Simulation summary

Calculations on the reaction O-AlH2(NEtMe2)* + NH3 → O-AlH(NH2)(NEtMe2)* + H2 (co-reactant's ligand exchange; following O-H* + AlH3(NEtMe2) → O-AlH2(NEtMe2)* + H2; the grafted Al is bonded to one O of the surface) on (101) surface of α-cristobalite SiO₂ with 4.9 Q³ silanols per nm² (calculated in a cell of 1.63 square nanometers) with transition-state theory on RPBE//r2SCAN+rVV10 (remark: r2SCAN+rVV10 missed its lab check on barriers; a lower path may exist) yield a log_10 r for barrier crossing from the gas phase (r in s⁻¹ per unoccupied site, p = 1 Torr, T = 100 °C) of -5.6, a log_10 r for barrier crossing from the gas phase (r in s⁻¹ per unoccupied site, p = 1 Torr, T = 200 °C) of -4.0, a log_10 r for barrier crossing from the gas phase (r in s⁻¹ per unoccupied site, p = 1 Torr, T = 300 °C) of -3.0, a log_10 r for barrier crossing from the gas phase (r in s⁻¹ per unoccupied site, p = 1 Torr, T = 400 °C) of -2.3, a base-10 log of the elementary-step rate constant, in s⁻¹, from the adsorbed initial state at 100 °C of 2.5 and a base-10 log of the elementary-step rate constant, in s⁻¹, from the adsorbed initial state at 200 °C of 4.5.